Relaxed structures from a DFT study of the reaction PCl3(g) → PCl2* + Cl* (dissociative adsorption) at neighbouring atoms of two dimers in one row (bare Si and bare Si) on otherwise H-covered Si(001)-2×1

They can include metastable forms and reference structures, such as a clean host or a free molecule. Learned potentials proposed many of the starting structures, and made any amorphous part.

A slab (Cl3H46PSi112), relaxed in r2SCAN+rVV10 with the first 64 atoms held:
162
Lattice="15.3748 0 0 0 15.3748 0 0 0 25" pbc="T T F"
H 1.922 0.789 6
H 5.766 0.789 6
H 9.609 0.789 6
H 13.453 0.789 6
H 1.922 3.055 6
H 5.766 3.055 6
H 9.609 3.055 6
H 13.453 3.055 6
H 1.922 4.633 6
H 5.766 4.633 6
H 9.609 4.633 6
H 13.453 4.633 6
H 1.922 6.899 6
H 5.766 6.899 6
H 9.609 6.899 6
H 13.453 6.899 6
H 1.922 8.476 6
H 5.766 8.476 6
H 9.609 8.476 6
H 13.453 8.476 6
H 1.922 10.742 6
H 5.766 10.742 6
H 9.609 10.742 6
H 13.453 10.742 6
H 1.922 12.32 6
H 5.766 12.32 6
H 9.609 12.32 6
H 13.453 12.32 6
H 1.922 14.586 6
H 5.766 14.586 6
H 9.609 14.586 6
H 13.453 14.586 6
Si 1.922 1.922 6.968
Si 5.766 1.922 6.968
Si 9.609 1.922 6.968
Si 13.453 1.922 6.968
Si 1.922 5.766 6.968
Si 5.766 5.766 6.968
Si 9.609 5.766 6.968
Si 13.453 5.766 6.968
Si 1.922 9.609 6.968
Si 5.766 9.609 6.968
Si 9.609 9.609 6.968
Si 13.453 9.609 6.968
Si 1.922 13.453 6.968
Si 5.766 13.453 6.968
Si 9.609 13.453 6.968
Si 13.453 13.453 6.968
Si 0 1.922 8.327
Si 3.844 1.922 8.327
Si 7.687 1.922 8.327
Si 11.531 1.922 8.327
Si 0 5.766 8.327
Si 3.844 5.766 8.327
Si 7.687 5.766 8.327
Si 11.531 5.766 8.327
Si 0 9.609 8.327
Si 3.844 9.609 8.327
Si 7.687 9.609 8.327
Si 11.531 9.609 8.327
Si 0 13.453 8.327
Si 3.844 13.453 8.327
Si 7.687 13.453 8.327
Si 11.531 13.453 8.327
Si 15.341 0.002 9.68
Si 3.882 3.848 9.695
Si 7.644 3.845 9.69
Si 15.341 3.842 9.68
Si 11.541 3.851 9.699
Si 3.876 7.681 9.679
Si 7.658 7.687 9.682
Si 11.578 7.677 9.672
Si 15.353 7.685 9.676
Si 3.876 11.537 9.679
Si 7.659 11.531 9.682
Si 11.578 11.542 9.671
Si 15.353 11.534 9.676
Si 3.882 15.371 9.695
Si 7.644 15.373 9.69
Si 11.541 15.367 9.699
Si 9.625 7.67 10.938
Si 9.626 11.548 10.938
Si 1.919 0.001 10.958
Si 1.919 3.843 10.958
Si 9.576 3.86 10.993
Si 1.926 7.687 10.956
Si 1.926 11.531 10.957
Si 9.576 15.358 10.993
Si 13.449 0.007 11.114
Si 13.45 3.836 11.113
Si 5.765 7.678 11.115
Si 13.466 7.679 11.107
Si 5.765 11.54 11.115
Si 13.466 11.539 11.107
Si 5.772 3.856 11.156
Si 5.772 15.363 11.156
Si 9.727 9.609 12.201
Si 1.919 1.922 12.274
Si 9.595 1.922 12.291
Si 1.915 5.765 12.271
Si 9.564 5.801 12.328
Si 1.945 9.609 12.268
Si 9.564 13.418 12.328
Si 1.916 13.454 12.271
Si 5.762 1.922 12.547
Si 13.449 1.922 12.524
Si 13.457 5.755 12.502
Si 5.747 9.609 12.479
Si 13.501 9.609 12.485
Si 13.457 13.463 12.502
Si 5.766 5.791 12.575
Si 5.767 13.427 12.575
Si 7.853 9.61 13.567
Si 11.429 5.756 13.732
Si 0.124 9.609 13.741
Si 11.511 9.609 13.742
Si 11.429 13.463 13.733
Si 0.104 1.922 13.765
Si 3.724 1.922 13.777
Si 7.793 1.922 13.793
Si 11.42 1.922 13.771
Si 0.098 5.763 13.758
Si 3.715 5.774 13.778
Si 3.744 9.609 13.784
Si 3.715 13.445 13.777
Si 0.098 13.456 13.758
Si 7.767 5.83 13.913
Si 7.767 13.388 13.913
Si 0.706 3.845 14.984
Si 3.114 3.847 14.992
Si 8.417 3.845 15.032
Si 10.827 3.853 14.987
Si 0.694 7.688 14.97
Si 3.095 7.691 14.995
Si 10.943 7.684 14.968
Si 8.536 7.87 14.984
Si 8.533 11.348 14.985
Si 0.694 11.531 14.97
Si 3.095 11.528 14.995
Si 10.941 11.534 14.967
Si 0.706 15.373 14.984
Si 3.114 15.372 14.992
Si 8.416 15.373 15.032
Si 10.826 15.365 14.987
Cl 5.881 9.601 15.938
H 11.564 7.57 16.31
H 11.559 11.646 16.311
H 7.915 0.044 16.437
H 0.164 3.846 16.376
H 3.646 3.846 16.387
H 7.916 3.798 16.437
H 11.381 3.867 16.373
H 0.139 7.697 16.356
H 3.585 7.666 16.4
H 0.14 11.52 16.356
H 3.585 11.553 16.4
H 0.164 15.372 16.375
H 3.646 15.373 16.387
H 11.38 15.352 16.373
P 8.1 9.605 16.658
Cl 10.123 9.607 17.51
Cl 7.325 9.598 18.576

A slab (Cl3H46PSi112), relaxed in r2SCAN+rVV10 with the first 64 atoms held:
162
Lattice="15.3748 0 0 0 15.3748 0 0 0 25" pbc="T T F"
H 1.922 0.789 6
H 5.766 0.789 6
H 9.609 0.789 6
H 13.453 0.789 6
H 1.922 3.055 6
H 5.766 3.055 6
H 9.609 3.055 6
H 13.453 3.055 6
H 1.922 4.633 6
H 5.766 4.633 6
H 9.609 4.633 6
H 13.453 4.633 6
H 1.922 6.899 6
H 5.766 6.899 6
H 9.609 6.899 6
H 13.453 6.899 6
H 1.922 8.476 6
H 5.766 8.476 6
H 9.609 8.476 6
H 13.453 8.476 6
H 1.922 10.742 6
H 5.766 10.742 6
H 9.609 10.742 6
H 13.453 10.742 6
H 1.922 12.32 6
H 5.766 12.32 6
H 9.609 12.32 6
H 13.453 12.32 6
H 1.922 14.586 6
H 5.766 14.586 6
H 9.609 14.586 6
H 13.453 14.586 6
Si 1.922 1.922 6.968
Si 5.766 1.922 6.968
Si 9.609 1.922 6.968
Si 13.453 1.922 6.968
Si 1.922 5.766 6.968
Si 5.766 5.766 6.968
Si 9.609 5.766 6.968
Si 13.453 5.766 6.968
Si 1.922 9.609 6.968
Si 5.766 9.609 6.968
Si 9.609 9.609 6.968
Si 13.453 9.609 6.968
Si 1.922 13.453 6.968
Si 5.766 13.453 6.968
Si 9.609 13.453 6.968
Si 13.453 13.453 6.968
Si 0 1.922 8.327
Si 3.844 1.922 8.327
Si 7.687 1.922 8.327
Si 11.531 1.922 8.327
Si 0 5.766 8.327
Si 3.844 5.766 8.327
Si 7.687 5.766 8.327
Si 11.531 5.766 8.327
Si 0 9.609 8.327
Si 3.844 9.609 8.327
Si 7.687 9.609 8.327
Si 11.531 9.609 8.327
Si 0 13.453 8.327
Si 3.844 13.453 8.327
Si 7.687 13.453 8.327
Si 11.531 13.453 8.327
Si 15.338 0 9.685
Si 3.881 3.846 9.692
Si 7.652 3.846 9.692
Si 11.548 3.85 9.697
Si 15.338 3.843 9.685
Si 3.871 7.68 9.676
Si 7.654 7.685 9.681
Si 11.578 7.677 9.671
Si 15.35 7.685 9.679
Si 3.871 11.538 9.676
Si 7.654 11.534 9.681
Si 11.579 11.541 9.671
Si 15.35 11.534 9.679
Si 3.881 15.372 9.692
Si 7.652 15.372 9.692
Si 11.548 15.369 9.697
Si 9.624 7.659 10.931
Si 9.624 11.56 10.931
Si 1.919 0.001 10.958
Si 1.919 3.842 10.958
Si 9.591 3.858 10.991
Si 1.925 7.686 10.96
Si 1.925 11.532 10.959
Si 9.591 15.359 10.992
Si 13.446 0.001 11.127
Si 13.447 3.842 11.127
Si 5.771 3.851 11.147
Si 5.755 7.669 11.11
Si 13.463 7.678 11.114
Si 5.754 11.55 11.11
Si 13.464 11.541 11.114
Si 5.772 15.367 11.148
Si 9.706 9.609 12.172
Si 1.919 1.922 12.276
Si 9.599 1.922 12.291
Si 1.917 5.763 12.274
Si 9.582 5.794 12.328
Si 1.938 9.609 12.274
Si 9.581 13.424 12.329
Si 1.917 13.455 12.273
Si 5.766 1.922 12.543
Si 13.446 1.922 12.532
Si 13.449 5.764 12.527
Si 5.718 9.61 12.459
Si 13.493 9.609 12.49
Si 13.448 13.455 12.527
Si 5.772 5.78 12.563
Si 5.773 13.438 12.564
Si 7.812 9.615 13.509
Si 11.479 9.61 13.71
Si 0.105 1.922 13.768
Si 3.729 1.922 13.773
Si 7.795 1.921 13.792
Si 11.417 1.921 13.779
Si 0.103 5.764 13.766
Si 3.724 5.766 13.772
Si 11.424 5.77 13.782
Si 0.121 9.609 13.756
Si 3.738 9.61 13.785
Si 11.423 13.447 13.782
Si 0.103 13.455 13.765
Si 3.724 13.453 13.772
Si 7.775 5.821 13.882
Si 7.776 13.392 13.884
Si 8.46 7.887 14.909
Si 8.457 11.33 14.928
Si 0.711 0 14.989
Si 3.119 0 14.993
Si 0.711 3.844 14.989
Si 3.119 3.844 14.993
Si 8.405 3.848 15.029
Si 10.815 3.848 15.005
Si 0.707 7.687 14.981
Si 3.112 7.683 14.994
Si 10.853 7.73 14.956
Si 0.706 11.531 14.98
Si 3.111 11.536 14.993
Si 10.851 11.489 14.958
Si 8.405 15.368 15.028
Si 10.815 15.37 15.004
H 7.891 0.035 16.428
H 0.172 3.845 16.381
H 3.654 3.845 16.386
H 7.891 3.808 16.428
H 11.361 3.846 16.394
H 0.165 7.696 16.371
H 3.622 7.67 16.394
H 11.353 7.771 16.361
H 11.361 11.448 16.359
H 0.164 11.522 16.371
H 3.62 11.55 16.394
H 0.172 15.373 16.381
H 3.654 15.373 16.386
H 11.361 15.373 16.394
Cl 5.958 9.625 16.672
P 8.013 9.592 16.743
Cl 8.281 8.024 18.211
Cl 8.38 11.071 18.258
